Task: estimate the scalar-relativistic CCSD(T) result for an isolated pair of neutral S and Hg atoms (lowest electronic state found, relative to the separate atoms) (remark: not checked against measurements).
Answer: interaction potential at an internuclear distance of 1.1 Å 89.47 eV, interaction potential at an internuclear distance of 1.2 Å 57.52 eV, interaction potential at an internuclear distance of 1.3 Å 37.09 eV, interaction potential at an internuclear distance of 1.4 Å 23.70 eV, interaction potential at an internuclear distance of 1.5 Å 14.84 eV and interaction potential at an internuclear distance of 1.6 Å 8.988 eV

Q: What does scalar-relativistic ωB97M-V give for a pair of neutral Si and Cu atoms in vacuum (lowest electronic state found, relative to the separate atoms) (remark: not checked against measurements)?
A: The interaction potential at an internuclear distance of 1.1 Å is 33.70 eV, the interaction potential at an internuclear distance of 1.2 Å is 21.10 eV, the interaction potential at an internuclear distance of 1.3 Å is 13.09 eV, the interaction potential at an internuclear distance of 1.4 Å is 7.828 eV, the interaction potential at an internuclear distance of 1.5 Å is 4.120 eV and the interaction potential at an internuclear distance of 1.6 Å is 1.632 eV.

Q: What does scalar-relativistic MP2 give for a pair of neutral Se and Nb atoms in vacuum (lowest electronic state found, relative to the separate atoms) (remark: not checked against measurements)?
A: The interaction potential at an internuclear distance of 0.4 Å is 4098.5 eV, the interaction potential at an internuclear distance of 0.45 Å is 2964.9 eV, the interaction potential at an internuclear distance of 0.5 Å is 2176.4 eV, the interaction potential at an internuclear distance of 0.6 Å is 1149.9 eV, the interaction potential at an internuclear distance of 0.7 Å is 658.5 eV and the interaction potential at an internuclear distance of 0.8 Å is 404.3 eV.

Task: estimate the scalar-relativistic PBE0 result for a pair of neutral Ti and In atoms in vacuum (lowest electronic state found, relative to the separate atoms) (remark: not checked against measurements).
Answer: interaction potential at an internuclear distance of 1.2 Å 67.47 eV, interaction potential at an internuclear distance of 1.3 Å 45.55 eV, interaction potential at an internuclear distance of 1.4 Å 30.87 eV, interaction potential at an internuclear distance of 1.5 Å 21.03 eV, interaction potential at an internuclear distance of 1.6 Å 14.27 eV and interaction potential at an internuclear distance of 1.8 Å 6.283 eV

Task: estimate the scalar-relativistic ωB97M-V result for a pair of neutral Sr and La atoms in vacuum (lowest electronic state found, relative to the separate atoms) (remark: not checked against measurements).
Answer: interaction potential at an internuclear distance of 0.8 Å 617.8 eV, interaction potential at an internuclear distance of 0.9 Å 398.8 eV, interaction potential at an internuclear distance of 1 Å 268.0 eV, interaction potential at an internuclear distance of 1.1 Å 184.2 eV, interaction potential at an internuclear distance of 1.2 Å 127.9 eV and interaction potential at an internuclear distance of 1.3 Å 89.37 eV

Task: estimate the scalar-relativistic LDA result for a pair of neutral V and Cu atoms in vacuum (lowest electronic state found, relative to the separate atoms) (remark: not checked against measurements).
Answer: interaction potential at an internuclear distance of 0.2 Å 12045.3 eV, interaction potential at an internuclear distance of 0.25 Å 7299.9 eV, interaction potential at an internuclear distance of 0.3 Å 4698.3 eV, interaction potential at an internuclear distance of 0.35 Å 3194.2 eV, interaction potential at an internuclear distance of 0.4 Å 2272.1 eV and interaction potential at an internuclear distance of 0.45 Å 1608.8 eV

Q: What does scalar-relativistic PBE0 give for a pair of neutral Kr and In atoms in vacuum (lowest electronic state found, relative to the separate atoms) (remark: not checked against measurements)?
A: The interaction potential at an internuclear distance of 1.3 Å is 63.56 eV, the interaction potential at an internuclear distance of 1.4 Å is 44.08 eV, the interaction potential at an internuclear distance of 1.5 Å is 30.79 eV, the interaction potential at an internuclear distance of 1.6 Å is 21.60 eV, the interaction potential at an internuclear distance of 1.8 Å is 10.77 eV and the interaction potential at an internuclear distance of 2 Å is 5.464 eV.

Task: estimate the scalar-relativistic ωB97M-V result for a pair of neutral Hf and Ir atoms in vacuum (lowest electronic state found, relative to the separate atoms) (remark: not checked against measurements; lacks spin-orbit coupling, which matters here).
Answer: interaction potential at an internuclear distance of 1.1 Å 162.4 eV, interaction potential at an internuclear distance of 1.2 Å 96.90 eV, interaction potential at an internuclear distance of 1.3 Å 56.75 eV, interaction potential at an internuclear distance of 1.4 Å 31.99 eV, interaction potential at an internuclear distance of 1.5 Å 16.69 eV and interaction potential at an internuclear distance of 1.6 Å 7.301 eV

Q: What does scalar-relativistic CCSD(T) give for an isolated pair of neutral Cu and Nb atoms (lowest electronic state found, relative to the separate atoms) (remark: not checked against measurements)?
A: The interaction potential at an internuclear distance of 0.3 Å is 7680.9 eV, the interaction potential at an internuclear distance of 0.35 Å is 5155.0 eV, the interaction potential at an internuclear distance of 0.4 Å is 3587.8 eV, the interaction potential at an internuclear distance of 0.45 Å is 2551.9 eV, the interaction potential at an internuclear distance of 0.5 Å is 1868.5 eV and the interaction potential at an internuclear distance of 0.6 Å is 1027.6 eV.

Task: estimate the scalar-relativistic MP2 result for a pair of neutral Li and I atoms in vacuum (lowest electronic state found, relative to the separate atoms) (remark: not checked against measurements).
Answer: interaction potential at an internuclear distance of 0.4 Å 671.9 eV, interaction potential at an internuclear distance of 0.45 Å 502.9 eV, interaction potential at an internuclear distance of 0.5 Å 384.3 eV, interaction potential at an internuclear distance of 0.6 Å 230.1 eV, interaction potential at an internuclear distance of 0.7 Å 140.4 eV and interaction potential at an internuclear distance of 0.8 Å 88.10 eV

Task: estimate the scalar-relativistic Hartree-Fock result for a pair of neutral Rh and Te atoms in vacuum (lowest electronic state found, relative to the separate atoms) (remark: not checked against measurements).
Answer: interaction potential at an internuclear distance of 0.35 Å 8894.4 eV, interaction potential at an internuclear distance of 0.4 Å 6143.8 eV, interaction potential at an internuclear distance of 0.45 Å 4445.4 eV, interaction potential at an internuclear distance of 0.5 Å 3313.5 eV, interaction potential at an internuclear distance of 0.6 Å 1895.0 eV and interaction potential at an internuclear distance of 0.7 Å 1092.3 eV

Q: What does scalar-relativistic LDA give for a pair of neutral In and Ba atoms in vacuum (lowest electronic state found, relative to the separate atoms) (remark: not checked against measurements)?
A: The interaction potential at an internuclear distance of 1.4 Å is 61.22 eV, the interaction potential at an internuclear distance of 1.5 Å is 42.78 eV, the interaction potential at an internuclear distance of 1.6 Å is 29.96 eV, the interaction potential at an internuclear distance of 1.8 Å is 14.59 eV, the interaction potential at an internuclear distance of 2 Å is 6.881 eV and the interaction potential at an internuclear distance of 2.2 Å is 2.988 eV.